First-principles data

Compound; Symmetry; Method; Harmonic mean of the directional hole effective masses [m_0]
ordered Ba0.5Sr0.5Se0.25Te0.75; No. 65; HLE17; 0.628